Computed values

formula & space group & case & functional & remark & result \\
\hline
SiH$_3$CH$_3$(ads) → SiH$_2$CH$_3$(ads) + H(ads) on NbSi$_2$(10$\bar{1}$2) (Si termination, Si precoverage 13.7 nm⁻²) & - & cell cross-section 1.53 nm^2 & rev-vdW-DF2 & the layer has a lower arrangement that the search missed & breaking Si-H bond distance at the TS 1.79 Å; ν‡ (magnitude of the imaginary frequency, fixed slab) 239 1/cm; Q$_{ads}$^TS (Bader, net) -0.22 e; ZPE correction to E$_a$,fwd -0.06 eV \\
amorphous Si3N4 with 4.3 F and 4.3 NH per nm² & - & surface Si atom (bonded to 3 N, and to O of the adsorbate; 2.1 Å below the adsorbate-free surface's top heavy atom) beside reacted O2 (split into O (on N) and O (on Si)), coverage 0.86 per nm² & PBEsol ΔSCF on r²SCAN+rVV10 geometries & its lab check passed, but had no case like this; one small patch, and a learned potential made the glass; the surface is metastable, as it has a lower form; other products may be lower & BE(Si 2p3/2) relative to E$_{vac}$ of the surface prior to adsorption (single-line experimental calibration) 106.55 eV; XPS chemical shift of Si 2p3/2 from the substrate component -0.31 eV \\
bare bixbyite In2O3(111) & - & Cl atom (bonded to 2 In of the surface) of reacted SiH2Cl2 (split into ClH2Si (on O) and Cl (on In)), coverage 0.56 per nm² & HSE06 ΔSCF on r²SCAN+rVV10 geometries & its lab check passed, but had no case like this; other products may be lower & BE(Cl 2p3/2) relative to E$_{vac}$ of the surface prior to adsorption (single-line experimental calibration) 203.34 eV \\
monoclinic HfO2 & P21/c & Zr on Hf's site next to Zr on Hf's site, charge -1, spin 1/2, about C1 symmetry, nucleus: Hf with 7 O at 2.03 to 2.25 Å, 3.35 Å from the atom with the most spin & HSE06 hybrid DFT & - & spin-up minus spin-down electron count in the atom's Voronoi cell 0.032 electrons; atomic d spin population ρ$_d$ (PAW sphere) 0.026 electrons \\
Sn on W's site in amorphous W39Si23N38 & - & mean over sites & r2SCAN meta-GGA & not checked against measurements; a learned potential made the glass; some hops end in hardly any well; sites were chosen for an easy hop of the host's atom & energy barrier for hopping into an adjacent W vacancy 1.42 eV \\
Si2N2O & Cmc21 & B on Si's site next to a vacancy of N, in its lowest form at each charge & HSE06 hybrid DFT & the pair may not be bound; its two charges lie on unlike sites or axes; it may have changed its form; not checked against measurements & thermodynamic transition level ε(0/-2) relative to the valence band maximum under -2% biaxial strain in the (001) plane 5.259 eV \\
the reaction IrCl3* → IrCl2* + Cl* on Ir(111) precovered with 7.8 Si per nm² & - & 1.03 nm² cell & rev-vdW-DF2 & this method missed its lab check on clean surfaces' barriers; the surface itself rearranges; the clean surface's value is doubtful & E$_{TS}$(covered) − E$_{TS}$(clean), both relative to the gas phase -0.51 eV \\
wurtzite ZnO & - & tin-hydrogen pair (Sn$_{Zn}$–H$_{i}$), spin state with total moment 0 μB for defect charge +3 and 1 μB for defect charge +2, metastable form of the defect at charge +3 & DD-r²SCAN & one charge is never the lowest (negative U); the pair isn't bound at some charges; one vibration describes it poorly; from an extrapolated curve; such barriers missed their lab check, and real ones can be far lower & classical activation energy for electron capture at charge +3, from the CC diagram 0.07 eV \\